At the r2SCAN+rVV10 level, Hf0.5Zr0.5O2:(Gd,Ta) in the polar Pca2₁ phase, on 6.25% and 6.25% of cation sites respectively (stress-free, one quasi-random Hf14Zr14Gd2Ta2O64 cell, uniform polarization reversal with oxygen crossing the cation planes, through Pbcm) (remark: this method missed its lab check; real films switch at far lower fields) shows an intrinsic coercive field from the path's steepest slope (forward) of 15.7 MV/cm and an intrinsic coercive field from the path's steepest slope (backward) of 15.6 MV/cm.

At the DFT (PBEsol) level, Ge-substituted Pca2₁ ZrO2, 6.25% of cation sites ((111) film at +1% biaxial strain, one quasi-random Zr30Ge2O64 cell, uniform polarization reversal with the polar and spacer layers swapping roles) (remark: the same calculation in r2SCAN+rVV10 missed its lab check; real films switch at far lower fields) shows an intrinsic coercive field from the path's steepest slope (forward) of 6.1 MV/cm and an intrinsic coercive field from the path's steepest slope (backward) of 6.1 MV/cm.